Simulation summary

Task: estimate the TASK result for KBaTiNbO6 (space group R3m, rhombohedral).
Answer: calculated TASK band gap indirectness (E_dir − Eg) 0.00 eV

Task: estimate the DFT-r2SCAN result for LiPd2P (space group Fm-3m, cubic).
Answer: crystallographic density Dx 8.01 g cm⁻³, decomposition energy (negative if stable) 160 meV/atom, cohesion energy 3.80 eV atom⁻¹ and density of states at the Fermi energy 0.47 per eV per atom

Q: What does perturbation theory (r2SCAN) give for AgZnAuSiTe4 (space group I-4, tetragonal) (temperature: 600, bands: hse06, carriers: holes, doping: 19)?
A: The AMSET input high-frequency relative permittivity is 11.6.

Task: estimate the r2SCAN, at 300 K with vibrations result for AlNbO3 (space group P-6m2).
Answer: vibrationally corrected r²SCAN volume at 300 K 10.24 Å3/atom